Q: What does r2SCAN give for CuAu2TaS4 (P-42m)?
A: The enthalpy of formation is -0.51 eV per atom.